formula	symmetry	system	theory	remark	result
Si in place of Hf at the 180° domain wall on (100) in polar orthorhombic (Pca21) HfO2	-	with the tetragonal pattern kept and the polar layers in register, charge 0, defect at (0.5, 0, 0.5) of the non-polar parent's cell, one defect per 51 Å² of wall, wall moving with oxygen staying in its cation tetrahedron	r²SCAN on r²SCAN+rVV10 geometries	not checked against measurements; depends on the cell's width	barrier to domain-wall motion in the defect-free reference, same wall area 0.321 eV
α-quartz SiO2(0001) with 9.7 geminal OH groups per nm²	-	etch step (*O)2Si(OH)2 + FNO(g) → (*O)2SiF(OH) + OH(NO)(g) (FNO replacing OH), 1.44 nm² cell	HSE06-D3(BJ)//r²SCAN+rVV10	r2SCAN+rVV10 missed its lab check on barriers; a lower path may exist	E(TS) − E(adsorbed state) 0.61 eV; ETS − E_separated reactants 0.42 eV; activation energy of the reverse reaction, measured from the adsorbed products 1.04 eV; effective barrier including desorption, defined as the largest rise from any state to a later state 0.64 eV
β-Si3N4(0001) with 6.0 OH and 6.0 NH per nm²	-	band of the torsion of OH bonded to Si (mixed with the bend of NH bonded to two Si; 3 modes per cell), 1.5 nm² cell	r²SCAN+rVV10	such values missed their lab check in r2SCAN+rVV10; less sure, as it couples to atoms that were held	intensity-weighted harmonic frequency ΣI_iω_i/ΣI_i 587 1/cm; vibrational wavenumber in the harmonic approximation with hydrogen exchanged for deuterium 474 1/cm
reaction 2 MoO2Br2(g) + SiH(CH3)3(g) → Mo(s) + MoOBr2(g) + SiBr2(g) + 3 CO(g) + 5 H2(g)	-	-	ωB97M(2) with measured sublimation enthalpies	the same calculation in ωB97M-V missed its lab check	reaction enthalpy ΔH at T = 298 K 7.22 eV
amorphous In-Ga-Zn oxide (In:Ga:Zn = 1:1:2)	-	Zn atom (neighbours O at 1.91, 1.94, 1.97 and 2.05 Å; nearest metal Zn at 3.20 Å; 2.34 Å from the defect) at interstitial H (charge 0; as H on metal; nearest metals Zn at 1.7 Å, Ga at 2.0 Å, Zn at 2.3 Å, Ga at 2.5 Å and Ga at 3.4 Å)	HSE06 on r²SCAN geometries	a learned potential made the glass; the structure isn't a minimum in HSE06; the isotropic part lacks core polarization; this form is never the stable one in HSE06	isotropic part of the ⁶⁷Zn hyperfine interaction -11.8 MHz; principal ⁶⁷Zn hyperfine coupling constant of smallest magnitude -11.3 MHz; ⁶⁷Zn hyperfine tensor eigenvalue of second-largest magnitude -11.6 MHz; ⁶⁷Zn hyperfine tensor eigenvalue of greatest magnitude -12.5 MHz
monoclinic IGZO	P2/m, monoclinic	Vac_Ga–W_In center, Ga and Zn ordered in rows, charge +1, spin 1/2, on the In site with 6 O at a mean 2.19 Å, about C1 symmetry, nucleus: Zn with 4 O at 1.94 to 2.00 Å, 1.97 Å from the atom with the most spin	r²SCAN on HSE06 geometries	not fully relaxed	⁶⁷Zn quadrupolar coupling constant CQ -10.2 MHz; spin-up minus spin-down electron count in the atom's Voronoi cell 0.019 electrons
Mo(NH)I3 on Mo/N-terminated β-Mo2N(001)	-	-	rev-vdW-DF2	the program warned about an electronic state; some starts fell apart, so it may be short-lived	total net Bader charge summed over the adsorbate atoms -1.09 e; Δφ on adsorption at 1.08 nm² per adsorbate 0.02 eV; highest harmonic vibrational frequency of the adsorbate 3346 1/cm
an isolated pair of neutral Mg atoms	-	lowest electronic state found, head-on collision, by centre-of-mass energy	scalar-relativistic ωB97M-V	not checked against measurements	distance of closest approach r0 at E = 1 eV 2.477 Å; distance of closest approach r0 at E = 3 eV 2.059 Å; distance of closest approach r0 at E = 10 eV 1.517 Å; distance of closest approach r0 at E = 30 eV 1.090 Å; distance of closest approach r0 at E = 100 eV 0.798 Å; distance of closest approach r0 at E = 300 eV 0.573 Å
(-121) TB in monoclinic ZrO2	-	-	PBEsol	from thin grains and few k-points, so it can be tenths of an eV off; the two grains' band edges are offset, which narrows the gap; a lower structure may exist	highest occupied state energy referenced to the bulk valence-band maximum 0.00 eV; lowest empty level relative to the bulk CBM 0.18 eV
excess Fe atom in non-crystalline SiO2	-	charge +1, mean over cells	PBEsol on r²SCAN geometries	the same calculation in r2SCAN missed its lab check; a learned potential made the glass	migration energy barrier to a distance of 10 Å, referenced to the lowest site 0.69 eV
amorphous In-Zn oxide (In:Zn = 1:2)	-	In atom (neighbours O at 2.10, 2.16, 2.19, 2.20 and 2.23 Å; nearest metal Zn at 2.95 Å; 2.63 Å from the defect) at an O vacancy holding one H (charge 0; as H on metal; the missing O was bonded to 1 In and 3 Zn; nearest metals In at 1.9 Å, Zn at 1.9 Å, In at 2.4 Å, In at 2.6 Å and Zn at 3.2 Å)	r2SCAN	not checked against measurements; a learned potential made the glass; it may ionize in a larger cell; this method's Ga and In couplings were 30 to 70% too small in two measured radicals; the isotropic part lacks core polarization; this form is never the stable one in HSE06	isotropic hyperfine interaction with the indium-115 nucleus 48.0 MHz; A_min(¹¹⁵In) (hyperfine principal value of smallest magnitude) 45.0 MHz; intermediate-magnitude principal value of the ¹¹⁵In hyperfine tensor 45.5 MHz; largest-magnitude principal value of the ¹¹⁵In hyperfine tensor 53.6 MHz
Al⁻ formation from gaseous Al(NCO) by electron attachment with loss of neutral NCO	-	-	ωB97M-V//ωB97X-D3(BJ)	not checked against measurements	thermodynamic energy threshold E_thr at 0 K 5.03 eV
Al(C2H5) adsorbed on Al/Sc-terminated Al3Sc(111)	-	-	rev-vdW-DF2	-	nearest-neighbor distance from adsorbate Al to surface Al 2.58 Å; Al-C bond length of the adsorbed species 1.98 Å; C-H bond length of the adsorbed species 1.10 Å; d_C–C of the adsorbed species 1.54 Å
polar orthorhombic (Pca21) Hf0.5Zr0.5O2 with Te on 6.25% of the cation sites	-	stress-free, one quasi-random Hf15Zr15Te2O64 cell, single domain, axis 1 the long one and 3 along the polarization as counted from fluorite	r2SCAN	not checked against measurements	second-order elastic constant C11 349 GPa; second-order elastic constant C22 375 GPa; second-order elastic constant C33 371 GPa; second-order elastic constant C23 124 GPa; second-order elastic constant C13 105 GPa; second-order elastic constant C12 138 GPa
orthorhombic titanium disilicide	Fddd, orthorhombic	cleavage along the (001) plane, C54 structure, axes b < a < c, cut between atomic planes 2.13 Å apart, with Ti and Si outermost on both sides	RPBE on rescaled r²SCAN geometries	not checked against measurements	relaxed work of separation W_sep in the 1×1 surface cell (both surfaces combined) 3.50 J/m²; ideal work of separation W_sep to create two unrelaxed surfaces 3.53 J/m²; maximum traction under rigid separation (estimated at the r2SCAN peak-traction opening) 32.2 GPa
bare (100) face of TiN	-	tricarbonyl(1,3-cyclohexadiene)ruthenium adsorbed on a full inhibitor layer of acetic acid (bound by AcOH → C2H3O2* + ½ H2; 5.6 per nm²), less one molecule per cell,, 1.78 nm² cell, gas at 10 Pa	transition-state theory on rev-vdW-DF2//r²SCAN+rVV10	not checked against measurements; with estimated vibrations	log10 of the equilibrium fractional coverage by the intact molecule at 250 °C, ignoring reactions -5.7